Computed values

Within HSE12s, Ru<sub>5</sub>Ta in Cmmm is found to have a density of states within about 0.2 eV of the Fermi level of 0.718 states/eV per atom, a shear modulus (Hill average) of 160.7 GPa, a Young's modulus (Hill average) of 414.5 GPa, a Poisson's ratio (Hill average) of 0.290, a longitudinal speed of sound in a polycrystal of 6.306 km/s and a transverse speed of sound in a polycrystal of 3.432 km/s. Cd<sub>2</sub>LaMg in Fm-3m was studied in PBEsol, where its density of states within about 0.2 eV of the Fermi level equals 0.434 states/eV per atom, its mean Fermi velocity equals 6.819 10⁵ m/s, its Drude plasma energy (mean over directions) equals 4.759 eV and its resistivity times mean free path, ρλ (mean over directions) equals 15.51 10⁻¹⁶ Ω m². Within HSE06, InZnPtTi in F-43m (keeping the TiNiZnIn lattice) is found to have a density of states within about 0.2 eV of the Fermi level of 0.359 states/eV per atom and a mean Fermi velocity of 5.079 10⁵ m/s. Ir<sub>7</sub>Fe in Fm-3m (pressure: 20 GPa) was studied in BEEF-vdW (remark: not the ground state; doubtful), where its density of states within about 0.2 eV of the Fermi level equals 0.987 states/eV per atom. Within LDA, ScY<sub>3</sub>C<sub>2</sub>Te<sub>2</sub> in P3m1 is found to have a density of states within about 0.2 eV of the Fermi level of 0.197 states/eV per atom. Within PBEsol+D3(BJ), In<sub>2</sub>BiSbTe<sub>6</sub> in Pm (biaxially strained by -1.5% in the (001) plane) is found to have a density of states within about 0.2 eV of the Fermi level of 0.107 states/eV per atom. Within WC, IrNbTaTi in F-43m is found to have a density of states within about 0.2 eV of the Fermi level of 0.748 states/eV per atom and a mean Fermi velocity of 3.679 10⁵ m/s. SnSc<sub>2</sub>P in Cmcm (keeping the Sc<sub>2</sub>GaP lattice) was studied in rVV10, where its density of states within about 0.2 eV of the Fermi level equals 0.386 states/eV per atom. NbTi<sub>3</sub>N<sub>4</sub> in Pm-3m was studied in vdW-DF-cx, where its density of states within about 0.2 eV of the Fermi level equals 0.420 states/eV per atom. Sc2ZnAl in Fm-3m was studied in SOGGA, where its density of states within about 0.2 eV of the Fermi level equals 0.618 states/eV per atom and its mean Fermi velocity equals 3.455 10⁵ m/s. CuBa<sub>2</sub>N<sub>2</sub> in I4/mmm (keeping the Ca<sub>2</sub>CuN<sub>2</sub> lattice) was studied in PBEsol+SOC, where its density of states within about 0.2 eV of the Fermi level equals 0.331 states/eV per atom. CoB (cobalt monoboride) in Pnma (shear strain of +4.5% between the [001] and [010] directions) was studied in HSE06, where its density of states within about 0.2 eV of the Fermi level equals 0.042 states/eV per atom, its energy relative to the unstrained cell equals 11.38 meV/atom and its shear stress equals 10.88 GPa. Within rev-vdW-DF2, CrGe (chromium monogermanide) in P2<sub>1</sub>3 (biaxially strained by +1% in the (001) plane) is found to have a density of states within about 0.2 eV of the Fermi level of 1.003 states/eV per atom, a spin polarisation near the Fermi level of 40.60 % and a largest spin moment on one atom of 1.039 μB. ZrTaTi<sub>2</sub>N<sub>4</sub> in I4/mmm (keeping the Ti<sub>2</sub>TaNbN<sub>4</sub> lattice) was studied in WC, where its density of states within about 0.2 eV of the Fermi level equals 0.400 states/eV per atom. TiAg2In in P2/m (on the lattice of ZrAg2In) was studied in PBEsol, where its density of states within about 0.2 eV of the Fermi level equals 0.709 states/eV per atom, its mean Fermi velocity equals 3.466 10⁵ m/s, its Drude plasma energy (mean over directions) equals 3.958 eV and its resistivity times mean free path, ρλ (mean over directions) equals 13.77 10⁻¹⁶ Ω m². Nb<sub>5</sub>W<sub>2</sub> in R-3m was studied in PBEsol, where its density of states within about 0.2 eV of the Fermi level equals 1.005 states/eV per atom. Within HSEsol, In<sub>4</sub>NAs<sub>3</sub> in Amm2 is found to have a density of states within about 0.2 eV of the Fermi level of 0.083 states/eV per atom. Within SCAN, 1T-palladium diselenide (ε_[0001] = +2%, uniaxial) is found to have a density of states within about 0.2 eV of the Fermi level of 0.354 states/eV per atom and a mean Fermi velocity of 4.737 10⁵ m/s. LaNa<sub>2</sub>Ba in P4/mmm (keeping the BaCa<sub>2</sub>La lattice) was studied in HSE06, where its density of states within about 0.2 eV of the Fermi level equals 1.456 states/eV per atom and its mean Fermi velocity equals 2.370 10⁵ m/s. Within LDA, Cd<sub>2</sub>Al<sub>3</sub>ZnCa<sub>3</sub> in P-62m is found to have a density of states within about 0.2 eV of the Fermi level of 0.412 states/eV per atom. FeB-type HfSi in Pnma (+1% biaxial strain in the (100) plane) was studied in r2SCAN, where its density of states within about 0.2 eV of the Fermi level equals 0.205 states/eV per atom, its energy relative to the unstrained cell equals 3.049 meV/atom and its mean in-plane stress, positive in tension equals 2.899 GPa. V<sub>4</sub>B<sub>2</sub>SnGe in P-6m2 was studied in HSEsol, where its density of states within about 0.2 eV of the Fermi level equals 0.465 states/eV per atom. Within HSE06, CoRuVSi<sub>3</sub> in R3m (pressure: 3 GPa) is found to have a density of states within about 0.2 eV of the Fermi level of 0.381 states/eV per atom. SrPdSb in P-6m2 was studied in r2SCAN, where its density of states within about 0.2 eV of the Fermi level equals 0.504 states/eV per atom, its mean Fermi velocity equals 6.091 10⁵ m/s, its Drude plasma energy (mean over directions) equals 4.691 eV, its Drude plasma energy (in the basal plane) equals 5.313 eV, its Drude plasma energy (along c) equals 3.089 eV and its resistivity times mean free path, ρλ (mean over directions) equals 16.13 10⁻¹⁶ Ω m². Zr<sub>2</sub>SSe<sub>2</sub>Te in P3m1 was studied in LDA (VWN), where its density of states within about 0.2 eV of the Fermi level equals 0.219 states/eV per atom. Within vdW-DF2, Rh<sub>3</sub>RuMo<sub>2</sub>Si<sub>2</sub> in I4mm (ε_[110] = -0.8%, uniaxial) is found to have a density of states within about 0.2 eV of the Fermi level of 0.484 states/eV per atom. Within WC, GaV<sub>4</sub>Ge in P4/mmm ((001)-plane biaxial strain: +2%, cell clamped out of plane) is found to have a density of states within about 0.2 eV of the Fermi level of 0.835 states/eV per atom. Within r2SCAN+rVV10, Fe<sub>2</sub>C (diiron carbide) in I4/mcm (keeping the Fe<sub>2</sub>B lattice) is found to have a density of states within about 0.2 eV of the Fermi level of 0.545 states/eV per atom, a spin polarisation near the Fermi level of -32.22 % and a largest spin moment on one atom of 2.644 μB. SnZnNiCo in F-43m was studied in PBEsol+SOC, where its density of states within about 0.2 eV of the Fermi level equals 0.738 states/eV per atom, its largest spin moment on one atom equals 0.442 μB and its largest orbital moment on one atom, in size equals 0.039 μB. Within HSE06, BaSrZnSi in R3m (on the lattice of BaSrZnAl) is found to have a density of states within about 0.2 eV of the Fermi level of 0.334 states/eV per atom and a mean Fermi velocity of 2.314 10⁵ m/s. ZnAu<sub>2</sub>Ni in P4/mmm was studied in AM05, where its density of states within about 0.2 eV of the Fermi level equals 0.272 states/eV per atom and its mean Fermi velocity equals 5.223 10⁵ m/s. Within HSE03, Al<sub>2</sub>Co<sub>7</sub> in P-3m1 is found to have a density of states within about 0.2 eV of the Fermi level of 0.332 states/eV per atom, a spin polarisation near the Fermi level of -28.37 % and a largest spin moment on one atom of 2.300 μB.